{"formula": "CO adsorbed on bare NiAl(110)", "case": "coverage 1.08 per nm², intact", "xc": "rev-vdW-DF2", "shortest C(adsorbate)-Ni(surface) bond length [Å]": 1.77}
{"formula": "CH2CHC on δ-Ni2Si(100), Ni-terminated, in the b < a < c axis setting", "xc": "rev-vdW-DF2", "shortest adsorbate-to-substrate C–Ni bond distance [Å]": 1.87, "shortest adsorbate-to-substrate C–Si bond distance [Å]": 1.90, "longest C-C bond length in the adsorbate [Å]": 1.43, "longest C-H bond length in the adsorbate [Å]": 1.10}
{"formula": "CCHNHC adsorbed on the Ni(111) surface", "xc": "rev-vdW-DF2", "shortest adsorbate-to-substrate C–Ni bond distance [Å]": 1.86, "intramolecular C–C bond length of the adsorbed species [Å]": 1.39, "C–H bond distance in the adsorbate [Å]": 1.09, "longest C-N bond length in the adsorbate [Å]": 1.38, "N–H bond distance in the adsorbate [Å]": 1.02}